Computed values

1. amorphous InGaZnO4 quenched at 270 K/ps, O atom (neighbours Ga at 1.79 Å (which has 4 O), Zn at 2.01 Å (5 O), In at 2.06 Å (6 O)), defect-free, quenched sample 8, 1 eV broadening, energy scale calibrated to ZnO's measured peak: r2SCAN with a full core hole (remark: such values missed their lab check; a learned potential made the glass) onset energy of the oxygen K-edge NEXAFS spectrum at the 0.25 Mb level 531.73 eV, normalized first moment of the O K-edge XAS spectrum over 528–548 eV 538.62 eV, 1st peak energy in O K-XANES (of 3 peaks) 534.2 eV, position of the 2nd of 3 oxygen K-edge absorption peaks 539.6 eV, O K-edge XANES peak position (peak 3 of 3) 542.3 eV